First-principles data

Q: What does DFT-r2SCAN give for CrMn4B3 (space group I4/mcm)?
A: The magnetic moment is 0.91 μB per atom.

Q: What does r2SCAN+rVV10 give for triclinic AgAuO2H2 (space group P1)?
A: The magnetic moment is 0.00 μB per atom.

Q: What does DFT-r2SCAN give for Ba2Cu2Se3 (space group Cm)?
A: The magnetic moment is 0.00 μB per atom.

Q: What does r2SCAN+rVV10 give for Al2O2(CO3) (space group Pbam)?
A: The magnetic moment is 0.00 μB per atom.